{"formula": "MgSeO4", "sg": "Pnma", "case": "H substituting for O (site 3 of 3), 1 in 32", "xc": "HSE06 hybrid DFT", "lattice constant a [Å]": 9.151, "lattice constant b [Å]": 6.675, "lattice constant c [Å]": 4.965, "mean distance from the doped site to its nearest neighbour [Å]": 1.497, "change in volume per atom [%]": 0.166}
{"formula": "1T'-TaTe2", "sg": "C2/m", "case": "Bi substituting for Te (site 3 of 3), 1 in 18", "xc": "r²SCAN+D3(BJ)", "lattice constant a [Å]": 14.87, "lattice constant b [Å]": 3.640, "lattice constant c [Å]": 9.437, "mean distance from the doped site to its 3 nearest neighbours [Å]": 2.896, "change in volume per atom [%]": -0.284}
{"formula": "Cs2Sn2O3", "sg": "R-3m", "case": "barium on the cesium site (site 2 of 2), 12.5% Ba doping", "xc": "r2SCAN meta-GGA", "lattice constant a [Å]": 6.178, "lattice constant c [Å]": 15.94, "mean distance from the doped site to its 6 nearest neighbours [Å]": 2.897, "change in volume per atom [%]": -4.469}
{"formula": "α-Ta2C", "sg": "P-3m1", "case": "Zr substituting for Ta, 1 in 18", "xc": "r2SCAN meta-GGA", "lattice constant a [Å]": 3.119, "lattice constant c [Å]": 4.966, "mean distance from the doped site to its 3 nearest neighbours [Å]": 2.263, "change in volume per atom [%]": 1.010}
{"formula": "ScIn2AlN4", "sg": "P2/m", "case": "sulfur on the nitrogen site (next to 2 Al, 3 In and 1 Sc), 1 of 16 replaced", "xc": "r2SCAN meta-GGA", "lattice constant a [Å]": 5.629, "lattice constant b [Å]": 3.197, "lattice constant c [Å]": 5.672, "mean distance from the doped site to its 6 nearest neighbours [Å]": 2.491, "change in volume per atom [%]": 5.733}
{"formula": "K2Sn2S5", "sg": "C2/c", "xc": "HSE06 hybrid DFT", "lattice constant a [Å]": 11.18, "lattice constant b [Å]": 7.936, "lattice constant c [Å]": 11.61}
{"formula": "Ni3Au5", "sg": "Cmmm", "xc": "r2SCAN meta-GGA", "lattice constant a [Å]": 7.385, "lattice constant b [Å]": 8.154, "lattice constant c [Å]": 3.985}
{"formula": "TiV2MoO6", "sg": "R3", "case": "Nb substituting for Ti, 1 in 4", "xc": "r2SCAN meta-GGA", "remark": "doubtful", "lattice constant a [Å]": 5.038, "lattice constant c [Å]": 14.45, "mean distance from the doped site to its 6 nearest neighbours [Å]": 2.022, "change in volume per atom [%]": 1.081}
{"formula": "La6ZnIn5", "sg": "Cmmm", "xc": "DFT (PBEsol)", "lattice constant a [Å]": 5.463, "lattice constant b [Å]": 16.40, "lattice constant c [Å]": 7.745, "density [g/cm³]": 7.050, "mean distance to the nearest neighbour [Å]": 3.310, "shortest distance between two atoms [Å]": 3.277}
{"formula": "WTi2VC4", "sg": "R-3m", "xc": "r2SCAN meta-GGA", "lattice constant a [Å]": 3.024, "lattice constant c [Å]": 29.85}
{"formula": "TiV2Ir", "sg": "F-43m", "case": "Hf substituting for V (next to 4 Ti and 4 V), 1 in 16", "xc": "r2SCAN meta-GGA", "lattice constant a [Å]": 6.091, "mean distance from the doped site to its 8 nearest neighbours [Å]": 2.718, "change in volume per atom [%]": 1.622}
{"formula": "PbOsO3", "sg": "I41/amd", "xc": "r2SCAN meta-GGA", "lattice constant a [Å]": 7.291, "lattice constant c [Å]": 10.31}